First-principles data

Calculations on NbCu (space group P-6m2) with MACE-MPA-0 (machine-learned potential) yield a formation energy of 0.31 eV per atom.

Calculations on Au2Mg (space group I4/mmm) with MACE-MPA-0 (machine-learned potential) yield a shear modulus (Hill average) of 25.41 GPa, a Young's modulus (Hill average) of 69.94 GPa, an elastic constant C11 of 97.72 GPa, an elastic constant C12 of 84.95 GPa, an elastic constant C13 of 87.79 GPa and an elastic constant C33 of 156.4 GPa.